{"compound": "tetragonal NOClF4", "space_group": "#108", "system": "external pressure of 3 GPa", "method": "vdW-DF-cx", "lowest Γ-point phonon frequency excluding acoustic modes (imaginary reported as negative) [1/cm]": 65.75}
{"compound": "cubic ordered Mg0.5Zn0.5InF3", "space_group": "#225", "method": "r2SCAN meta-GGA", "hole conductivity effective mass (directional harmonic mean) [mₑ]": 1.458}
{"compound": "tetragonal perovskite strontium hafnium oxide", "system": "+4.5% isotropic strain within the (100) plane", "method": "DFT-LDA", "mean high-frequency relative permittivity": 4.416, "static refractive index n(0) averaged over directions": 2.101}
{"compound": "YAlN2", "space_group": "P3m1", "system": "-1.5% biaxial strain in the (10-10) plane", "method": "PET-OMAD-S (machine-learned potential)", "average lattice thermal conductivity at 300 K [W/(m K)]": 19.80, "κL perpendicular to c at 300 K [W/(m K)]": 21.08, "lattice thermal conductivity κL along c at 300 K [W/(m K)]": 17.25, "average lattice thermal conductivity of the isotopically pure crystal at 300 K [W/(m K)]": 19.81}
{"compound": "tetragonal LuSiS", "space_group": "#129", "method": "vdW-DF-cx", "average DOS within approximately ±0.4 eV of the Fermi level [states/eV per atom]": 0.281}
{"compound": "monoclinic Li2MgZrSe4", "space_group": "#10", "method": "HSE06 hybrid DFT", "atomic volume [Å3/atom]": 20}
{"compound": "orthorhombic CdBe2S2Se", "space_group": "#44", "method": "DFT (PBEsol)", "lowest Γ-point phonon frequency excluding acoustic modes (imaginary reported as negative) [1/cm]": 82.42, "mean high-frequency relative permittivity": 6.239, "static refractive index n(0) averaged over directions": 2.498}
{"compound": "cubic ordered MgS0.25Se0.75", "space_group": "#221", "system": "external pressure of 6 GPa", "method": "DFT (PBEsol)", "lowest Γ-point phonon frequency excluding acoustic modes (imaginary reported as negative) [1/cm]": 78.30, "average lattice thermal conductivity at 300 K [W/(m K)]": 15.99, "average lattice thermal conductivity of the isotopically pure crystal at 300 K [W/(m K)]": 16.59}
{"compound": "tetragonal RbLiCaSe2", "space_group": "#119", "method": "DFT-LDA", "electron effective mass [mₑ]": 0.29}
{"compound": "Mn3Ge", "space_group": "I4/mmm", "system": "+1% biaxial strain in the (100) plane, other dimensions held", "method": "DFT (PBEsol)", "remark": "not the ground state", "lowest Γ-point phonon frequency excluding acoustic modes (imaginary reported as negative) [1/cm]": 208.2}
{"compound": "triclinic Ag2TlGaSSe3", "space_group": "#1", "method": "PET-OMAD-S (machine-learned potential)", "remark": "without LO-TO splitting", "ω_max(Γ) [1/cm]": 312}
{"compound": "ZrV3C4", "space_group": "Pmm2", "system": "on the lattice of TiV3C4", "method": "r2SCAN meta-GGA", "lowest Γ-point phonon frequency excluding acoustic modes (imaginary reported as negative) [1/cm]": 107.4}